Calculated properties

InGaAsSb (No. 25)
functional: HSE06 hybrid DFT
remark: doubtful: the step to a band edge, which was taken from another method's bands, may not hold here
theoretical band gap: 0.00 eV

HfPbPBr, sheet
functional: DFT-LDA
theoretical band gap: 0.00 eV

Sr₂ScTaO₆ (No. 15)
functional: PBE0
theoretical band gap: 5.76 eV

L10 PdHg
functional: r2SCAN meta-GGA
theoretical band gap: 0.00 eV

CdHgZnSe₃ (No. 44), -2.25% uniaxial strain along [100]
functional: DFT (PBE)
theoretical band gap: 0.00 eV

ZrPtS₄ (No. 12)
functional: HSE06 hybrid DFT
theoretical band gap: 1.31 eV

Co₂CuIn (No. 156), on the lattice of Co2CuAl
functional: DFT (PBEsol)
theoretical band gap: 0.00 eV

AgCo₃ (No. 47), on the lattice of FeCo3
functional: DFT (PBE)
theoretical band gap: 0.00 eV

CdHgSSe (No. 156)
functional: HSE06 hybrid DFT
theoretical band gap: 0.49 eV

TiSiC₂ (No. 160), +0.8% uniaxial strain along [11-20]
functional: DFT (PBEsol)
remark: doubtful: the k-points may have missed a band edge, or a crossing of bands
theoretical band gap: 1.21 eV

CoMg₃O₄ (No. 6)
functional: HSE06 hybrid DFT
theoretical band gap: 3.27 eV

RuNiGe₂ (No. 26), +1.2% biaxial strain in the (001) plane
functional: r2SCAN meta-GGA
theoretical band gap: 0.00 eV